{"compound": "α-quartz SiO2(0001) with 9.7 F per nm² and adsorbed SiH4", "system": "coverage 0.70 × 10¹⁴ cm⁻², molecular state", "method": "RPA@PBEsol//r2SCAN+rVV10", "remark": "not checked against measurements", "adsorption energy (negative if bound) [eV]": -0.10}